DFT results

According to PBEsol, WGeSi (110) [No. 107] (thickness t = 11.5 Å) has a γ_surf of 2.26 J/m^2.
At the LDA level, CuSiO3 [Pmma] (remark: not the ground state) shows a largest local spin magnetic moment μ_spin of 0.615 Bohr magnetons.
At the PBEsol level, the (010) surface of Ge2N2O [Cmc21] (8.7 Å film) shows a γ_surf of 1.62 J/m^2.
At the PBE level, dhcp Cu (10-10) (thickness t = 6.7 Å) (remark: doubtful: the k-mesh, or the interpolation on it, may be too coarse) shows a DOS within ~0.2 eV of EF of 0.381 states/eV per atom.
According to PBE+D3(BJ), a neutral missing selenium atom (site 1 of 2) in TiSnS2Se2 [No. 156] (pure-element reservoirs, 24-atom supercell) has a defect formation energy of 2.76 eV.
According to PBEsol, Rb2LiRhCl6 (10-10) [No. 164] (thickness t = 11.9 Å) has an ionization energy of 5.20 eV.
At the PBEsol level, TaW2Ru9 [No. 164] shows an E_form of -0.08 eV/atom.
At the PBE+D3(BJ) level, In3Te4 [No. 166] shows an a-axis length of 4.285 Å and a lattice parameter c of 39.91 Å. As measured, it has a = 4.27, c = 40.9 Å (hR7).
According to PBEsol, β1-NiZn (110) (thickness t = 7.5 Å) has a DOS within ~0.2 eV of EF of 0.479 states/eV per atom.
According to PBE0@PBE, TlBiS2 [No. 166] has a theoretical maximum gap around the Fermi energy of 1.728 eV and a theoretical ε(lowest unoccupied) − ε(highest occupied) of 1.728 eV. Experiment gives it a band gap of 0.4 eV.
At the HSE06@PBE level, a substitutional iodine impurity at the bromine site in a sheet of Ge2PBr (1 in every 8 substituted) shows a theoretical maximum gap around the Fermi energy of 1.522 eV and a theoretical ε(lowest unoccupied) − ε(highest occupied) of 1.522 eV.
At the HSE06 level, Si-I shows a theoretical energy gap of 1.19 eV. In the lab, it shows a band gap of 1.1 eV (crystalline).
At the PBE level, Ta6CN5 (010) [No. 38] (thickness t = 9.1 Å) shows a DOS within ~0.2 eV of EF of 0.476 states/eV per atom.
According to PBE, Ti4CoAl7 [Pmmm] (remark: not the ground state) has an E_form of -0.41 eV/atom.
According to r2SCAN+rVV10, TiTaNbMo3 [Cmm2] has a theoretical energy gap of 0.00 eV.
According to LAK, Ga substituting for Hg (site 1 of 4) in CdHg3Te4 [Pmm2] (16.7% Ga) has a theoretical ε(lowest unoccupied) − ε(highest occupied) of 0.000 eV.